Simulation summary

| Compound | Symmetry | Method | Result |
|---|---|---|---|
| Au1 Ga1 Pd3 | P-1, no. 2 | r2SCAN | Pd–Ga nearest-neighbor distance 2.50 Å; Au–Ga nearest-neighbor distance 2.68 Å |
| Nb1 Ni1 Ti4 | P4/mmm, no. 123 | r2SCAN | Ti–Ni nearest-neighbor distance 2.60 Å; dNN(Ti–Ti) 2.81 Å; dNN(Nb–Nb) 2.95 Å |
| Ga3 Pt1 Sr3 | C2/m, no. 12 | r2SCAN | Pt–Ga nearest-neighbor distance 2.54 Å; dNN(Ga–Ga) 2.73 Å; Sr–Ga nearest-neighbor distance 3.25 Å |
| ScMgInGa | Pmmm | r2SCAN | Mg–In nearest-neighbor distance 3.01 Å; Sc–Ga nearest-neighbor distance 3.01 Å |
| Ca5 Cu2 Mg1 | Immm, no. 71 | r2SCAN | Ca–Cu nearest-neighbor distance 2.95 Å; Ca–Mg nearest-neighbor distance 3.64 Å |
| Be17 Hf2 | R-3m, no. 166 | r2SCAN | dNN(Be–Be) 2.11 Å; Hf–Be nearest-neighbor distance 2.63 Å |
| As4 Cu3 Pt1 Sr2 | P-4m2, no. 115 | r2SCAN | Cu–As nearest-neighbor distance 2.45 Å; Pt–As nearest-neighbor distance 2.55 Å; Sr–As nearest-neighbor distance 3.30 Å |
| V2 Zn1 | Fmmm, no. 69 | r2SCAN | dNN(V–V) 2.54 Å; dNN(Zn–Zn) 2.54 Å |